LAK ΔSCF on r2SCAN geometries predicts that an O atom (neighbours In at 2.03 Å (which has 4 O), In at 2.10 Å (6 O), In at 2.20 Å (5 O); 2.63 Å from the defect) at an O vacancy holding two H (charge 0; as two H on metals; the missing O was bonded to 3 In and 1 Ga; nearest metals Ga at 2.1 Å, In at 2.2 Å, In at 2.2 Å, In at 2.3 Å and In at 3.6 Å) in amorphous In-Ga oxide (In:Ga = 3:1) (remark: not checked against measurements; a learned potential made the glass) has an O 1s core-level shift (CLS) from the mean O binding energy in the pristine film of -0.58 eV. HSE06 ΔSCF on r2SCAN geometries predicts that the Sc_Mg–V_Mg center in magnesium monoxide (charge -1, atom: O with 4 Mg at 2.00 to 2.11 Å and 1 Sc at 2.03 Å, 2.0 Å from the defect) (remark: such values missed their lab check) has an O 1s binding energy shift with respect to the pristine bulk of -0.63 eV. r2SCAN ΔSCF on HSE06 geometries gives an O atom (bonded to 1 Al at 1.81 Å, 1 Ga at 1.92 Å and 2 Zn at 1.96 to 2.26 Å; 2.8 Å from the defect's centre; 0.3 Å into the amorphous Al2O3 from the interface) at an O vacancy with added N (charge -1; 0.9 Å into the amorphous InGaZn4O7 from the interface) in a stack of a-Al2O3-coated a-InGaZn4O7 (remark: atoms' shifts narrowly missed their lab check; one small model of the interface) an oxygen 1s binding energy minus its average over the interior of the amorphous Al2O3 lacking the defect of -0.55 eV. LAK ΔSCF on r2SCAN geometries predicts that an O atom (neighbours Zn at 1.91 Å (which has 4 O), Zn at 1.96 Å (4 O), Zn at 2.02 Å (4 O), Zn at 2.02 Å (3 O); 2.6 Å from the defect) at an O vacancy holding one H (charge -1; as H on metal; the missing O was bonded to 4 Zn; nearest metals Zn at 1.7 Å, Zn at 1.8 Å, Zn at 1.9 Å, Zn at 2.1 Å and Zn at 3.2 Å) in amorphous oxide of In and Zn in the atomic ratio 1:5 (remark: not checked against measurements; a learned potential made the glass; it may ionize in a larger cell; metals trap two of the electrons, and in HSE06 such forms are almost never as stable as charge +1; without the cell's charged background, about 0.2 eV higher per unit of positive charge) has an O 1s core-level shift (CLS) from the mean O binding energy in the pristine film of -0.16 eV. PBEsol ΔSCF on r2SCAN+rVV10 geometries gives an O atom (bonded to H and C, and to Ga of the surface; donating an H bond to O) of intact adsorbed EtOH on clean β-Ga2O3(010) slab (adsorbed at a surface density of 0.73 × 10¹⁴ per cm²) (remark: not checked against measurements; the surface is metastable, as it has a lower form) a core-level O 1s binding-energy shift relative to O bonded to H and C in gaseous EtOH of -0.05 eV. HSE06 ΔSCF gives an O atom (bonded to 1 H at 0.98 Å, 2 Al at 1.97 to 2.08 Å and 1 Ga at 1.98 Å; bonded to the added H; 0.8 Å into the amorphous Al2O3 from the interface at the Ga face (0001) of GaN) at an O vacancy with added 2 H (charge +2; 0.9 Å into the amorphous Al2O3 from the interface at the Ga face (0001) of GaN) in a stack of Al2O3/GaN(0001) (remark: atoms' shifts narrowly missed their lab check; one small model of the interface; the glass has partly ordered) an oxygen 1s binding energy minus its average over the interior of the amorphous Al2O3 lacking the defect of 2.48 eV. r2SCAN ΔSCF on HSE06 geometries predicts that an O atom (bonded to 3 Al at 1.77 to 1.86 Å; 3.1 Å from the defect's centre; 3.0 Å into the amorphous Al2O3 from the interface at the Si face (0001) of 4H-SiC) at an O vacancy (charge +2; 2.9 Å into the amorphous Al2O3 from the interface at the Si face (0001) of 4H-SiC) in a stack of Al2O3 on (0001)-oriented SiC (4H polytype) (remark: atoms' shifts narrowly missed their lab check; one small model of the interface; includes a wider rearrangement of the stack; atoms move off their sites) has an oxygen 1s binding energy minus its average over the interior of the amorphous Al2O3 lacking the defect of 0.66 eV. r2SCAN ΔSCF predicts that an O atom (bonded to 1 Hf at 2.10 Å and 3 Mo at 2.11 to 2.29 Å; 2.2 Å from the defect's centre; 1.5 Å into the monoclinic HfO2(010) from the electrode's outer plane) at an O vacancy (1.7 Å into the monoclinic HfO2(010) from the electrode's outer plane) in a stack of sandwich of m-phase HfO2(010) between molybdenum (110) slabs (oxygen content raised by 5.6 atoms per nm²) (remark: atoms' shifts narrowly missed their lab check; one small model of the interface; the shift's zero is unsure by a few tenths of an eV) has an O 1s binding energy shift referenced to the average in defect-free monoclinic HfO2(010) at 3–5.5 Å from the metal of -0.29 eV. r2SCAN ΔSCF on HSE06 geometries predicts that an O atom (bonded to 2 Si at 1.62 to 1.65 Å with an angle of 132°; 2.6 Å from the defect's centre; 6.3 Å into the amorphous SiO2 from the interface) at an O vacancy (charge 0; 4.9 Å into the amorphous SiO2 from the interface) in a stack of HfO2 (monoclinic, (001) orientation) on SiO2 (amorphous) (remark: atoms' shifts narrowly missed their lab check; one small model of the interface; includes this model's interface dipole) has an O 1s core-level shift (CLS) referenced to the mean binding energy within the m-HfO2 in the absence of the defect of 1.63 eV. HSE06 ΔSCF on r2SCAN geometries gives an O atom (of a hydroxyl; neighbours Ga at 1.84 Å (which has 4 O), Ga at 1.93 Å (5 O); H at 1.008 Å; 1.01 Å from the defect) at interstitial H (charge +1; as a hydroxyl; nearest metals Ga at 2.3 Å, Ga at 2.5 Å, Ga at 2.5 Å, Ga at 2.7 Å and Zn at 2.8 Å) in amorphous Ga-Zn oxide (Ga:Zn = 2:1) (remark: a learned potential made the glass; includes a lasting rearrangement of the glass; without the cell's charged background, about 0.2 eV higher per unit of positive charge) an O 1s core-level shift (CLS) from the mean O binding energy in the pristine film of 1.32 eV. r2SCAN ΔSCF predicts that the In_Hf–Si_Hf center in baddeleyite-type hafnium(IV) oxide (charge -1, atom: O with 1 Si at 1.63 Å, 1 Hf at 2.04 Å and 1 In at 2.23 Å, 1.6 Å from the defect) (remark: such values missed their lab check) has an O 1s core-level shift relative to the same site in the perfect crystal of 0.61 eV, an O 1s binding energy minus its site-averaged value in the defect-free lattice of 0.36 eV, an initial-state component of the oxygen 1s XPS chemical shift, referenced to the same crystallographic site in the defect-free host of 0.15 eV and a final-state contribution to the O 1s core-level shift relative to the same site in the perfect crystal of 0.46 eV. HSE06 ΔSCF predicts that an O atom (bonded to 3 Al at 1.76 to 1.95 Å; 3.8 Å from the defect's centre; 5.6 Å into the amorphous Al2O3 from the interface) at interstitial H (charge +1; 4.9 Å into the amorphous Al2O3 from the interface) in a stack of a-HfO2-coated a-Al2O3 (remark: atoms' shifts narrowly missed their lab check; one small model of the interface) has an oxygen 1s binding energy minus its average over the interior of the amorphous Al2O3 lacking the defect of 0.61 eV.